The Y_La× defect in YLa₂O₃ (space group P-3m1) (supercell of 24 atoms) was studied in r2SCAN meta-GGA, where its density of states N(E) averaged over approximately EF ± 0.4 eV equals 0.396 states/eV per atom.
Vanadium substituting for silicon in wurtz-stannite HgCu₂SiS₄ (1 in every 4 substituted) was studied in HSE06 hybrid DFT, where its calculated largest Eg near the Fermi energy equals 1.343 eV, its calculated energy gap between occupied and unoccupied states equals 1.343 eV, its total magnetization of the cell equals 1 Bohr magnetons and its maximum spin magnetic moment on a single atom equals 1.069 Bohr magnetons.
The (11-20) surface plane of SnZr₄PN₂ (space group P-6m2) (t_film = 8.3 Å) was studied in DFT (PBEsol), where its calculated Eg equals 0.00 eV.
InGaAl₆As₆BiSb (space group Cm) was studied in OFR2 (remark: doubtful: the gap is so narrow that the bands may be crossed or inverted), where its calculated Eg equals 0.07 eV.